Simulation summary

PET-OMat-S (machine-learned potential) gives GaAlIn₂P₂As₂ in Cmm2, no. 35 an energy relative to the P2 order of 0.034 meV/atom.

PBEsol0 gives HfGe₃O₈ in P1̄, no. 2 (P1̄ ordering, 41% unlike pairs) (remark: doubtful: it includes the strain energy of another functional's geometry) an energy relative to the P2 order of -0.761 meV/atom.